YMoO3 (R3c); r²SCAN+U; ρ 5.94 g/cm3; formation energy with respect to competing phases 37 meV atom⁻¹
Ni8Be3AlSi4 (R3); r2SCAN; ρ 6.35 g/cm3; formation energy with respect to competing phases 15 meV atom⁻¹; cohesive energy per atom 4.95 eV per atom; N(EF) 0.15 per eV per atom
Tl3In2O5(OH)5 (Pmn21); HSE06; calculated band gap Eg 1.80 eV
PaSn (Immm); HSE06; calculated band gap Eg 0.00 eV
Ca5Ge2S (Cmcm, orthorhombic); r2SCAN; formation energy -1.04 eV per atom
GaSi3N5 (Cm, monoclinic); r2SCAN; volume 10.7 A^3/atom
tau-MnAl (P4/mmm), (201) surface; r2SCAN; work function 4.33 eV
CrGe2O6 (I41md); r²SCAN+U (remark: the magnetic order is undecided); magnetic moment per atom 0.22 μ_B/atom
VTaI6 (P4_2/m, tetragonal); r²SCAN+U+rVV10; magnetic moment per atom 0.25 μ_B/atom
ordered SrMg1.5Zn0.5P2 (P-3m1, trigonal); HSE06; change in the lowest direct HSE06 energy gap per unit volumetric strain 0.47 eV
W5SrSi3 (Pmma, orthorhombic); r2SCAN; volume 17.9 A^3/atom
GaBiO2 (P6_3/mmc, hexagonal); r²SCAN+rVV10; volume 13.9 A^3/atom
ZnHg2Se2I2 (C2, monoclinic); r2SCAN; volume 33.2 A^3/atom
BiAg2XeF11 (C2/c, monoclinic); HSE06; calculated band gap Eg 1.31 eV
CdK4Rb2P2Te (P4/mmm, tetragonal); HSE06; calculated Eg (direct) 1.29 eV; calculated band gap including spin-orbit coupling 1.27 eV
Al5Mn8V11 (P4/nmm, tetragonal); r2SCAN; ρ 5.68 g/cm3; cohesive energy per atom 4.25 eV per atom; N(EF) 0.42 per eV per atom
fluorite-type SnO2 (Fm-3m, cubic); r²SCAN+rVV10; ρ 7.75 g/cm3; cohesive energy per atom 4.75 eV per atom [measured: SnO2 (tetragonal, P42/mnm): density = 7 g/cm³, cohesive energy = 1370 kJ/mol (atomization energy at 0 K)]
In5Ge3 (P-3); r2SCAN; ρ 6.42 g/cm3; cohesive energy per atom 2.93 eV per atom; N(EF) 0.29 per eV per atom
Ir5Bi (P21/m); r2SCAN; volume 18.8 A^3/atom
Ti3MgLi2Sb2Te3 (P6_3mc, hexagonal), double counting: fixed, bands: r2scan, kelvin: 600; r²SCAN+DMFT at 600 K with a fixed double counting; magnetic-ion PDOS normalized to the total DOS at the poorer DMFT gap edge (0 when the gap is absent or determined by a wide band) 0.00 %
AlCo3Zr2 (R-3m, rhombohedral), ISPIN = 1; r2SCAN; volume 14.2 A^3/atom
WCuF8 (P2_1, monoclinic); r²SCAN+rVV10; calculated band gap Eg 1.09 eV
V11MnN6H2 (Cm, monoclinic); r2SCAN (remark: the magnetic order is undecided); max. atomic moment 2.75 μB; μ0M 0.17 T; magnitude of the spin polarization at the Fermi level 12 %; energy change from FM to the most stable non-FM ordering 2 meV per magnetic atom
V2Fe2O7 (Fdd2, orthorhombic); r²SCAN+U; magnetic moment per atom 0.00 μ_B/atom
Au2Sc2SnS4 (Amm2); r²SCAN+rVV10; calculated band gap Eg 0.00 eV
AuPS4 (P-1), scheme: MBD-FI, parts: chains; the tool for HSE06 with many-body dispersion; binding energy Eb between chains in HSE06 without van der Waals corrections -26 meV/Å
Ga3ZnON3 (P1, triclinic); r²SCAN+rVV10; compression modulus 184 GPa
HfCrF6 (I4/mmm, tetragonal); HSE06; calculated band gap Eg 3.93 eV
SiI3 (R-3, rhombohedral); diffusion Monte Carlo on cohesion (with LDA's fixed nodes); DMC atomization energy per atom 2.57 eV per atom
HgTa2Hf2Si (F222, orthorhombic); r2SCAN; shear modulus G 101 GPa; Young's modulus (Y) 253 GPa
In2GeS5 (P-1, triclinic); r²SCAN+rVV10; ρ 4.33 g/cm3; formation energy with respect to competing phases 49 meV atom⁻¹; cohesive energy per atom 3.68 eV per atom
ZnCr3B (Cmcm, orthorhombic); r2SCAN; ρ 6.83 g/cm3; formation energy with respect to competing phases 75 meV atom⁻¹; cohesive energy per atom 3.75 eV per atom; N(EF) 0.41 per eV per atom